Calculated properties

## triclinic NbCuO₃F in P-1
r2SCAN, with faces that a learned potential relaxed and DFT didn't results
formation energy of a 5 nm particle, from slabs that a learned potential relaxed and DFT didn't: -2.210 eV per atom

## rhombohedral Hf₄N₃ in R3m
r2SCAN, with faces that a learned potential relaxed and DFT didn't results
formation energy of a 5 nm particle, from slabs that a learned potential relaxed and DFT didn't: -1.396 eV per atom

## tetragonal CoTbSi in P4/nmm
r2SCAN, with faces that a learned potential relaxed and DFT didn't results
formation energy of a 5 nm particle, from slabs that a learned potential relaxed and DFT didn't: -0.502 eV per atom

## wolframite-type WZnO₄
r2SCAN, with faces that a learned potential relaxed and DFT didn't results
formation energy of a 5 nm particle, from slabs that a learned potential relaxed and DFT didn't: -2.065 eV per atom